Relaxed structures from a DFT study of NH2NH adsorbed on Rh(111) precovered with 1.9 (Cp) per nm²

They can include metastable forms and reference structures, such as a clean host or a free molecule. Learned potentials proposed many of the starting structures, and made any amorphous part.

A slab (C15H18N2Rh100), relaxed in rev-vdW-DF2 with the first 50 atoms held:
135
Lattice="13.4753 0 0 -6.7377 11.67 0 0 0 22.5" pbc="T T F"
Rh 0 1.556 6
Rh 2.695 1.556 6
Rh 5.39 1.556 6
Rh 8.085 1.556 6
Rh 10.78 1.556 6
Rh -1.347 3.89 6
Rh 1.348 3.89 6
Rh 4.043 3.89 6
Rh 6.738 3.89 6
Rh 9.433 3.89 6
Rh -2.695 6.224 6
Rh 0 6.224 6
Rh 2.695 6.224 6
Rh 5.39 6.224 6
Rh 8.085 6.224 6
Rh -4.043 8.558 6
Rh -1.347 8.558 6
Rh 1.348 8.558 6
Rh 4.043 8.558 6
Rh 6.738 8.558 6
Rh -5.39 10.892 6
Rh -2.695 10.892 6
Rh 0 10.892 6
Rh 2.695 10.892 6
Rh 5.39 10.892 6
Rh 1.348 0.778 8.2
Rh 4.043 0.778 8.2
Rh 6.738 0.778 8.2
Rh 9.433 0.778 8.2
Rh 12.128 0.778 8.2
Rh 0 3.112 8.2
Rh 2.695 3.112 8.2
Rh 5.39 3.112 8.2
Rh 8.085 3.112 8.2
Rh 10.78 3.112 8.2
Rh -1.347 5.446 8.2
Rh 1.348 5.446 8.2
Rh 4.043 5.446 8.2
Rh 6.738 5.446 8.2
Rh 9.433 5.446 8.2
Rh -2.695 7.78 8.2
Rh 0 7.78 8.2
Rh 2.695 7.78 8.2
Rh 5.39 7.78 8.2
Rh 8.085 7.78 8.2
Rh -4.043 10.114 8.2
Rh -1.347 10.114 8.2
Rh 1.348 10.114 8.2
Rh 4.043 10.114 8.2
Rh 6.738 10.114 8.2
Rh 2.693 4.666 10.345
Rh 8.087 4.665 10.345
Rh 5.39 9.338 10.345
Rh 2.696 0.004 10.375
Rh 10.771 0.003 10.375
Rh 1.355 2.326 10.366
Rh 4.033 2.346 10.412
Rh 6.743 2.319 10.38
Rh 9.43 2.326 10.374
Rh 12.124 2.334 10.37
Rh -2.7 4.682 10.371
Rh -0.003 4.677 10.371
Rh 5.388 4.659 10.357
Rh -4.029 7.005 10.373
Rh -1.342 7.001 10.375
Rh 1.353 6.991 10.41
Rh 4.037 7.005 10.355
Rh 6.727 6.995 10.379
Rh -5.382 9.345 10.378
Rh -2.689 9.338 10.38
Rh -0.006 9.33 10.369
Rh 2.684 9.346 10.383
Rh -6.727 11.659 10.368
Rh -1.356 11.668 10.369
Rh 1.349 11.668 10.379
Rh -0.034 1.56 12.498
Rh 5.392 1.59 12.506
Rh -1.364 3.861 12.501
Rh 1.312 3.869 12.499
Rh 6.748 3.892 12.512
Rh 9.409 3.912 12.513
Rh 8.074 6.214 12.519
Rh -4.071 8.542 12.499
Rh 1.376 8.546 12.509
Rh 4.047 8.571 12.514
Rh 6.722 8.554 12.523
Rh -0.026 10.88 12.519
Rh 5.396 10.864 12.507
Rh 10.782 1.559 12.597
Rh 4.013 3.906 12.601
Rh 2.687 6.193 12.6
Rh 5.436 6.254 12.571
Rh -1.341 8.564 12.604
Rh -2.688 10.896 12.6
Rh 2.684 1.569 12.703
Rh 8.061 1.571 12.707
Rh -2.722 6.216 12.707
Rh 0.003 6.211 12.697
Rh -5.41 10.873 12.704
Rh 2.692 10.864 12.706
N 3.59 5.189 14.188
C 10.275 1.267 14.636
N 4.798 5.891 14.566
C -1.335 7.978 14.64
C -3.191 11.192 14.638
C 7.95 0.781 14.729
C 3.343 0.986 14.698
C 1.933 1.266 14.73
C 8.916 1.846 14.701
C -2.104 5.728 14.73
C -0.627 5.71 14.727
C -2.528 7.103 14.7
C -0.167 7.072 14.698
C -4.544 10.594 14.697
C 1.951 11.169 14.729
C 3.356 11.471 14.699
C -5.525 11.646 14.73
H 3.054 4.876 15.008
H 6.943 0.872 15.141
H 4.111 1.668 15.07
H 1.486 2.179 15.128
H 8.725 2.854 15.071
H -2.696 4.907 15.138
H -0.056 4.869 15.124
H 5.447 5.284 15.084
H 4.592 6.758 15.079
H -3.491 7.448 15.079
H 0.807 7.398 15.067
H -4.725 9.586 15.073
H 1.525 10.253 15.141
H 4.134 10.8 15.068
H -6.532 11.541 15.137
H 11.098 1.741 15.183
H -1.316 8.911 15.214
H -2.373 10.744 15.213

A slab (C15H18N2Rh100), relaxed in rev-vdW-DF2 with the first 50 atoms held:
135
Lattice="13.4753 0 0 -6.7377 11.67 0 0 0 22.5" pbc="T T F"
Rh 0 1.556 6
Rh 2.695 1.556 6
Rh 5.39 1.556 6
Rh 8.085 1.556 6
Rh 10.78 1.556 6
Rh -1.347 3.89 6
Rh 1.348 3.89 6
Rh 4.043 3.89 6
Rh 6.738 3.89 6
Rh 9.433 3.89 6
Rh -2.695 6.224 6
Rh 0 6.224 6
Rh 2.695 6.224 6
Rh 5.39 6.224 6
Rh 8.085 6.224 6
Rh -4.043 8.558 6
Rh -1.347 8.558 6
Rh 1.348 8.558 6
Rh 4.043 8.558 6
Rh 6.738 8.558 6
Rh -5.39 10.892 6
Rh -2.695 10.892 6
Rh 0 10.892 6
Rh 2.695 10.892 6
Rh 5.39 10.892 6
Rh 1.348 0.778 8.2
Rh 4.043 0.778 8.2
Rh 6.738 0.778 8.2
Rh 9.433 0.778 8.2
Rh 12.128 0.778 8.2
Rh 0 3.112 8.2
Rh 2.695 3.112 8.2
Rh 5.39 3.112 8.2
Rh 8.085 3.112 8.2
Rh 10.78 3.112 8.2
Rh -1.347 5.446 8.2
Rh 1.348 5.446 8.2
Rh 4.043 5.446 8.2
Rh 6.738 5.446 8.2
Rh 9.433 5.446 8.2
Rh -2.695 7.78 8.2
Rh 0 7.78 8.2
Rh 2.695 7.78 8.2
Rh 5.39 7.78 8.2
Rh 8.085 7.78 8.2
Rh -4.043 10.114 8.2
Rh -1.347 10.114 8.2
Rh 1.348 10.114 8.2
Rh 4.043 10.114 8.2
Rh 6.738 10.114 8.2
Rh 4.04 2.337 10.339
Rh -0.002 0.01 10.362
Rh 2.697 0.016 10.387
Rh 10.773 0.008 10.381
Rh 1.339 2.332 10.371
Rh 6.733 2.334 10.375
Rh 9.444 2.324 10.372
Rh 12.125 2.336 10.372
Rh -2.684 4.664 10.37
Rh -0.015 4.672 10.373
Rh 2.693 4.667 10.358
Rh 5.376 4.668 10.397
Rh 8.087 4.677 10.376
Rh -1.353 7.017 10.369
Rh 1.349 7.015 10.377
Rh 4.051 6.999 10.36
Rh 6.735 6.998 10.374
Rh 9.419 6.995 10.371
Rh -2.691 9.329 10.373
Rh 0.002 9.335 10.371
Rh 2.693 9.326 10.381
Rh 5.404 9.338 10.376
Rh 8.073 9.338 10.381
Rh -1.34 11.668 10.382
Rh 1.342 11.663 10.362
Rh 8.09 1.548 12.52
Rh 1.339 3.933 12.488
Rh 6.758 3.869 12.506
Rh 9.42 3.896 12.503
Rh -2.7 6.226 12.506
Rh -0.006 6.215 12.503
Rh 2.706 6.223 12.518
Rh -4.033 8.566 12.505
Rh 4.032 8.561 12.508
Rh -5.389 10.918 12.528
Rh -2.726 10.883 12.504
Rh 2.708 10.899 12.512
Rh 5.394 10.877 12.51
Rh 5.433 1.54 12.572
Rh 0.005 1.554 12.593
Rh 2.707 1.559 12.602
Rh 4.028 3.878 12.612
Rh 5.372 6.209 12.605
Rh 0.008 10.892 12.6
Rh 10.772 1.543 12.71
Rh -1.347 3.91 12.705
Rh 8.094 6.215 12.704
Rh 1.367 8.549 12.703
Rh -1.365 8.554 12.708
Rh 6.733 8.578 12.706
N 3.558 2.604 14.183
C -0.46 1.856 14.637
N 4.768 1.908 14.574
C 5.878 6.482 14.643
C 0.003 10.327 14.64
C 11.666 1.257 14.702
C 10.683 2.306 14.74
C -0.665 3.322 14.698
C -2.076 3.598 14.735
C 7.249 5.925 14.702
C 8.195 7.007 14.731
C 6.036 7.95 14.702
C -0.729 8.066 14.732
C 0.749 8.071 14.732
C 7.436 8.276 14.734
C -1.177 9.433 14.703
C 1.186 9.44 14.702
H 3.017 2.917 14.999
H 11.496 0.243 15.069
H 4.55 1.053 15.102
H 9.676 2.198 15.145
H 5.403 2.525 15.099
H 0.101 4.006 15.07
H -2.52 4.51 15.139
H 7.457 4.921 15.078
H 9.206 6.935 15.136
H -1.307 7.234 15.138
H 1.336 7.241 15.13
H 5.244 8.606 15.068
H 7.848 9.202 15.139
H -2.147 9.764 15.08
H 2.153 9.784 15.073
H 0.369 1.392 15.184
H 5.063 5.999 15.194
H 0.014 11.269 15.203

A slab (C15H18N2Rh100), relaxed in rev-vdW-DF2 with the first 50 atoms held:
135
Lattice="13.4753 0 0 -6.7377 11.67 0 0 0 22.5" pbc="T T F"
Rh 0 1.556 6
Rh 2.695 1.556 6
Rh 5.39 1.556 6
Rh 8.085 1.556 6
Rh 10.78 1.556 6
Rh -1.347 3.89 6
Rh 1.348 3.89 6
Rh 4.043 3.89 6
Rh 6.738 3.89 6
Rh 9.433 3.89 6
Rh -2.695 6.224 6
Rh 0 6.224 6
Rh 2.695 6.224 6
Rh 5.39 6.224 6
Rh 8.085 6.224 6
Rh -4.043 8.558 6
Rh -1.347 8.558 6
Rh 1.348 8.558 6
Rh 4.043 8.558 6
Rh 6.738 8.558 6
Rh -5.39 10.892 6
Rh -2.695 10.892 6
Rh 0 10.892 6
Rh 2.695 10.892 6
Rh 5.39 10.892 6
Rh 1.348 0.778 8.2
Rh 4.043 0.778 8.2
Rh 6.738 0.778 8.2
Rh 9.433 0.778 8.2
Rh 12.128 0.778 8.2
Rh 0 3.112 8.2
Rh 2.695 3.112 8.2
Rh 5.39 3.112 8.2
Rh 8.085 3.112 8.2
Rh 10.78 3.112 8.2
Rh -1.347 5.446 8.2
Rh 1.348 5.446 8.2
Rh 4.043 5.446 8.2
Rh 6.738 5.446 8.2
Rh 9.433 5.446 8.2
Rh -2.695 7.78 8.2
Rh 0 7.78 8.2
Rh 2.695 7.78 8.2
Rh 5.39 7.78 8.2
Rh 8.085 7.78 8.2
Rh -4.043 10.114 8.2
Rh -1.347 10.114 8.2
Rh 1.348 10.114 8.2
Rh 4.043 10.114 8.2
Rh 6.738 10.114 8.2
Rh 2.693 4.665 10.344
Rh 8.088 4.665 10.344
Rh 5.39 9.338 10.345
Rh 2.699 0.003 10.374
Rh 10.768 0.003 10.374
Rh 1.358 2.327 10.369
Rh 4.035 2.344 10.411
Rh 6.741 2.318 10.383
Rh 9.43 2.326 10.373
Rh 12.124 2.336 10.369
Rh -2.698 4.683 10.37
Rh -0.003 4.678 10.37
Rh 5.387 4.659 10.357
Rh -4.028 7.005 10.375
Rh -1.341 7.001 10.375
Rh 1.354 6.991 10.409
Rh 4.038 7.005 10.356
Rh 6.727 6.995 10.379
Rh -5.379 9.338 10.366
Rh -2.685 9.341 10.39
Rh -0.006 9.33 10.369
Rh 2.685 9.347 10.383
Rh -6.732 11.665 10.358
Rh -1.362 11.662 10.381
Rh 1.347 11.668 10.38
Rh -0.031 1.561 12.5
Rh 5.394 1.587 12.506
Rh -1.362 3.863 12.5
Rh 1.313 3.868 12.5
Rh 6.749 3.892 12.512
Rh 9.409 3.914 12.512
Rh 8.075 6.216 12.519
Rh -4.07 8.541 12.499
Rh 1.379 8.547 12.509
Rh 4.051 8.574 12.512
Rh 6.73 8.56 12.521
Rh -0.021 10.876 12.517
Rh 5.403 10.871 12.509
Rh 10.787 1.56 12.59
Rh 4.014 3.909 12.593
Rh 2.691 6.194 12.599
Rh 5.439 6.255 12.57
Rh -1.338 8.556 12.605
Rh -5.422 10.884 12.593
Rh 2.677 1.574 12.713
Rh 8.065 1.574 12.707
Rh -2.717 6.211 12.711
Rh 0.009 6.211 12.695
Rh -2.702 10.886 12.703
Rh 2.693 10.867 12.709
N 3.591 5.192 14.187
C 10.302 1.273 14.632
N 4.797 5.895 14.565
C -1.338 7.966 14.644
C -4.985 11.188 14.635
C 7.975 0.81 14.733
C 1.959 0.98 14.703
C 3.371 1.253 14.744
C 8.951 1.864 14.697
C -2.068 5.702 14.729
C -0.591 5.708 14.724
C -2.516 7.068 14.706
C -0.156 7.078 14.698
C -3.639 10.585 14.691
C 1.963 11.191 14.734
C 3.371 11.479 14.7
C -2.652 11.629 14.74
H 3.049 4.886 15.006
H 1.188 1.661 15.068
H 3.819 2.163 15.145
H 8.769 2.877 15.06
H -2.646 4.869 15.133
H -0.006 4.875 15.116
H 5.446 5.291 15.086
H 4.59 6.764 15.075
H -3.487 7.386 15.09
H 0.815 7.421 15.06
H -3.48 9.575 15.064
H 4.145 10.803 15.067
H 6.976 0.921 15.157
H 11.134 1.741 15.171
H -1.329 8.901 15.217
H 1.53 10.279 15.151
H -5.817 10.722 15.175
H -1.657 11.51 15.17

A slab (C15H18N2Rh100), relaxed in rev-vdW-DF2 with the first 50 atoms held:
135
Lattice="13.4753 0 0 -6.7377 11.67 0 0 0 22.5" pbc="T T F"
Rh 0 1.556 6
Rh 2.695 1.556 6
Rh 5.39 1.556 6
Rh 8.085 1.556 6
Rh 10.78 1.556 6
Rh -1.347 3.89 6
Rh 1.348 3.89 6
Rh 4.043 3.89 6
Rh 6.738 3.89 6
Rh 9.433 3.89 6
Rh -2.695 6.224 6
Rh 0 6.224 6
Rh 2.695 6.224 6
Rh 5.39 6.224 6
Rh 8.085 6.224 6
Rh -4.043 8.558 6
Rh -1.347 8.558 6
Rh 1.348 8.558 6
Rh 4.043 8.558 6
Rh 6.738 8.558 6
Rh -5.39 10.892 6
Rh -2.695 10.892 6
Rh 0 10.892 6
Rh 2.695 10.892 6
Rh 5.39 10.892 6
Rh 1.348 0.778 8.2
Rh 4.043 0.778 8.2
Rh 6.738 0.778 8.2
Rh 9.433 0.778 8.2
Rh 12.128 0.778 8.2
Rh 0 3.112 8.2
Rh 2.695 3.112 8.2
Rh 5.39 3.112 8.2
Rh 8.085 3.112 8.2
Rh 10.78 3.112 8.2
Rh -1.347 5.446 8.2
Rh 1.348 5.446 8.2
Rh 4.043 5.446 8.2
Rh 6.738 5.446 8.2
Rh 9.433 5.446 8.2
Rh -2.695 7.78 8.2
Rh 0 7.78 8.2
Rh 2.695 7.78 8.2
Rh 5.39 7.78 8.2
Rh 8.085 7.78 8.2
Rh -4.043 10.114 8.2
Rh -1.347 10.114 8.2
Rh 1.348 10.114 8.2
Rh 4.043 10.114 8.2
Rh 6.738 10.114 8.2
Rh 6.739 2.334 10.344
Rh -0.007 4.676 10.349
Rh 2.695 4.668 10.347
Rh -1.336 2.326 10.37
Rh 1.335 2.323 10.369
Rh 4.035 2.348 10.393
Rh 9.439 2.343 10.385
Rh 5.396 4.67 10.356
Rh 8.096 4.671 10.37
Rh 10.771 4.673 10.383
Rh -4.037 6.996 10.372
Rh -1.356 7.007 10.4
Rh 1.361 7.009 10.414
Rh 4.045 7.009 10.358
Rh 6.732 7.002 10.388
Rh -5.384 9.339 10.367
Rh -2.683 9.33 10.36
Rh 0.005 9.329 10.378
Rh 2.686 9.329 10.367
Rh 5.389 9.347 10.378
Rh -4.04 11.665 10.367
Rh -1.334 11.666 10.375
Rh 1.342 11.663 10.373
Rh 4.047 11.659 10.375
Rh 6.737 11.668 10.369
Rh 2.712 1.569 12.513
Rh 5.388 1.579 12.526
Rh 8.072 1.563 12.517
Rh 10.756 1.553 12.499
Rh -1.328 3.882 12.506
Rh 1.303 3.872 12.509
Rh 6.726 3.857 12.504
Rh 0.006 6.194 12.508
Rh 6.742 8.539 12.507
Rh -4.034 8.588 12.51
Rh 4.042 8.564 12.512
Rh -2.708 10.907 12.507
Rh 2.707 10.895 12.502
Rh 4.013 3.882 12.605
Rh 2.685 6.184 12.603
Rh 5.428 6.243 12.564
Rh 8.083 6.229 12.573
Rh -1.35 8.566 12.609
Rh -5.373 10.88 12.597
Rh 0.007 1.559 12.702
Rh 9.424 3.861 12.711
Rh -2.685 6.231 12.709
Rh 1.368 8.541 12.697
Rh -0.005 10.922 12.7
Rh 5.383 10.876 12.713
N 3.581 5.167 14.179
N 4.79 5.859 14.572
C 8.51 5.932 14.621
C -0.82 8.851 14.643
C -5.856 11.133 14.636
C 12.042 0.002 14.743
C 0.733 0.931 14.695
C -0.664 1.265 14.739
C 10.122 4.193 14.739
C 8.713 4.469 14.695
C -2.634 5.486 14.741
C -3.619 6.531 14.69
C 0.552 8.294 14.7
C 1.497 9.377 14.723
C -0.661 10.321 14.7
C 0.739 10.644 14.724
C 6.245 10.585 14.703
H 3.042 4.838 14.99
H -3.468 7.55 15.049
H 1.532 1.583 15.051
H 7.947 3.781 15.06
H 5.418 5.238 15.099
H 4.576 6.715 15.101
H 0.759 7.292 15.08
H 2.513 9.305 15.116
H 6.041 9.581 15.08
H -1.448 10.979 15.073
H 1.154 11.574 15.118
H -1.056 2.192 15.157
H 10.548 3.284 15.165
H -1.634 5.595 15.165
H 7.684 6.407 15.165
H -1.61 8.378 15.234
H -5.044 10.642 15.185
H 4.295 11.607 15.152
